Simulation summary

Calculations on the (131) surface of Mo3Ga3Ge2As (C2) with r2SCAN+rVV10 yield a surface formation energy of 1.86 J m-2.
Calculations on a (11-20)-oriented surface of MgCoSc2SbI4 (#156) (non-spin-polarized) with r2SCAN+rVV10 yield a surface formation energy of 0.65 J m-2.
Calculations on the (0001) surface of Na16Hg3Te8 (R3m) with r2SCAN+rVV10 yield a surface formation energy of 0.23 J m-2.
Calculations on the (601) surface of Sc4NbC4 (C2/m) with r2SCAN yield a surface formation energy of 1.83 J m-2.
With r2SCAN+rVV10, we obtain for a (001)-oriented surface of Ta3Ir4Al2Sb3 (#123) a surface formation energy of 0.72 J m-2.
With r2SCAN, we obtain for a (210)-oriented surface of TiIrSi (#216) a surface formation energy of 1.78 J m-2.
With r2SCAN, we obtain for a (0001)-oriented surface of lithium scandium oxide (#166) (different surface termination) (remark: may be polar) a surface formation energy of 2.85 J m-2.
With r2SCAN, we obtain for the (310) surface of Ti2Ir3Al (C2/m) a surface formation energy of 1.93 J m-2.
Calculations on the (101) surface of YNbO4 (I41/amd) with r2SCAN yield a surface formation energy of 0.90 J m-2.
With r2SCAN, we obtain for a (121)-oriented surface of YAu4 (#87) a surface formation energy of 1.04 J m-2.
With r2SCAN, we obtain for a (001)-oriented surface of TlMg3Zn8Te12 (#1) a surface formation energy of 0.28 J m-2.
Calculations on a (111)-oriented surface of FeCoBe2 (#139) with r2SCAN yield a surface formation energy of 2.55 J m-2.